| formula | symmetry | system | theory | result |
|---|---|---|---|---|
| HfGe$_{2}$ | Cmcm, no. 63 | - | optB88-vdW | mean density of states in a window of roughly ±0.2 eV centred on E$_{F}$ 0.264 states/eV per atom |
| InNbS$_{3}$ | P2$_{1}$/m, no. 11 | +1% equibiaxial strain in (100) | HSE06+D3(BJ) | mean density of states in a window of roughly ±0.2 eV centred on E$_{F}$ 0.146 states/eV per atom |
| Sc4IrAg2Zn | R-3m | at 12 GPa | AM05 | mean density of states in a window of roughly ±0.2 eV centred on E$_{F}$ 0.719 states/eV per atom |
| VPdCoNi | Pmmm, no. 47 | - | HSE06 | mean density of states in a window of roughly ±0.2 eV centred on E$_{F}$ 0.331 states/eV per atom; mean carrier speed at the Fermi energy 3.616 10⁵ m/s |